According to r2SCAN+U+rVV10, CrNaRb₂I₆ (C2/m) has an average Rb Bader charge of 0.85 e, an average Na Bader charge of 0.85 e, an average Cr Bader charge of 1.27 e and an average I Bader charge of -0.64 e.
According to r²SCAN, Sn₃Rh₄YLa₂ (P-4m2) has an average La Bader charge of 1.56 e, an average Y Bader charge of 1.52 e, an average Rh Bader charge of -1.13 e and an average Sn Bader charge of -0.04 e.
At the r²SCAN level, Pb2VO2(SeO3)2Cl (P21) shows an average Pb Bader charge of 1.49 e, an average V Bader charge of 2.33 e, an average Se Bader charge of 2.05 e, an average Cl Bader charge of -0.70 e and an average O Bader charge of -1.09 e.
At the r²SCAN level, Mg₆Sc₅Y (Immm) shows an average Y Bader charge of 0.97 e, an average Sc Bader charge of 0.93 e and an average Mg Bader charge of -0.94 e.
At the r²SCAN level, SnZn₂Ag₅ (I4/mmm) shows an average Ag Bader charge of -0.17 e, an average Zn Bader charge of 0.26 e and an average Sn Bader charge of 0.31 e.
At the r²SCAN level, RuSr₂O₅ (Pnma) shows an average Sr Bader charge of 1.64 e, an average Ru Bader charge of 2.21 e and an average O Bader charge of -1.10 e.
According to r²SCAN, LaYPd6 (P4/mmm) has an average La Bader charge of 1.46 e, an average Y Bader charge of 1.74 e and an average Pd Bader charge of -0.53 e.
At the r2SCAN+U level, Pu₃CuRb₄O₁₂ (P1) shows an average Rb Bader charge of 0.86 e, an average Cu Bader charge of 0.79 e, an average Pu Bader charge of 2.70 e and an average O Bader charge of -1.03 e.
At the r²SCAN level, Ti₄Rb₂H₃F₂₁ (P-1) shows an average Rb Bader charge of 0.94 e, an average Ti Bader charge of 2.54 e, an average H Bader charge of 0.75 e and an average F Bader charge of -0.68 e.
According to r²SCAN, Zr5AuIn4 (P4/mmm) has an average Zr Bader charge of 0.99 e, an average Au Bader charge of -1.43 e and an average In Bader charge of -0.87 e.
According to r2SCAN+rVV10, ZrAgCsS₃ (P2₁/m) has an average Cs Bader charge of 0.82 e, an average Ag Bader charge of 0.28 e, an average Zr Bader charge of 2.18 e and an average S Bader charge of -1.09 e.
At the r²SCAN level, Cs2PO3F (Pnma) shows an average Cs Bader charge of 0.90 e, an average P Bader charge of 3.83 e, an average O Bader charge of -1.59 e and an average F Bader charge of -0.87 e.
According to r2SCAN+U, FeCoBi₂O₆ (P4mm) has an average Bi Bader charge of 1.95 e, an average Co Bader charge of 1.65 e, an average Fe Bader charge of 1.84 e and an average O Bader charge of -1.23 e.
According to r2SCAN+rVV10, GaPbRbSe₃ (Cmcm) has an average Rb Bader charge of 0.82 e, an average Pb Bader charge of 0.97 e, an average Ga Bader charge of 1.00 e and an average Se Bader charge of -0.93 e.
According to r²SCAN, InZn₄Ag₃Ba₂ (P-4m2) has an average Ba Bader charge of 1.26 e, an average Ag Bader charge of -0.62 e, an average Zn Bader charge of -0.11 e and an average In Bader charge of -0.23 e.
At the r²SCAN level, Al₈Ag₄La (I4/mmm) shows an average La Bader charge of 1.29 e, an average Ag Bader charge of -1.32 e and an average Al Bader charge of 0.50 e.
According to r²SCAN, AuPt₂Y (I4/mmm) has an average Y Bader charge of 1.81 e, an average Pt Bader charge of -0.69 e and an average Au Bader charge of -0.44 e.
At the r²SCAN level, Zn₅Sr (P6/mmm) shows an average Sr Bader charge of 1.31 e and an average Zn Bader charge of -0.26 e.
At the r²SCAN level, CuTmS₂ (Pnma) shows an average Tm Bader charge of 1.96 e, an average Cu Bader charge of 0.49 e and an average S Bader charge of -1.23 e.
According to r²SCAN, CdNa₂F₄ (Pbam) has an average Na Bader charge of 0.90 e, an average Cd Bader charge of 1.47 e and an average F Bader charge of -0.82 e.
At the r2SCAN+U level, Ac3FeGa2O9 (P-3m1) shows an average Fe Bader charge of 1.91 e, an average Ga Bader charge of 2.00 e, an average Ac Bader charge of 2.29 e and an average O Bader charge of -1.42 e.
According to r²SCAN, Rb2InGaF6 (R-3) has an average Rb Bader charge of 0.90 e, an average In Bader charge of 0.97 e, an average Ga Bader charge of 2.17 e and an average F Bader charge of -0.82 e.
At the r²SCAN level, monoclinic Li₂SO₄ shows an average Li Bader charge of 0.91 e, an average S Bader charge of 4.11 e and an average O Bader charge of -1.48 e.
According to r²SCAN, MgAu3Zn4 (Immm) has an average Mg Bader charge of 1.63 e, an average Au Bader charge of -1.02 e and an average Zn Bader charge of 0.36 e.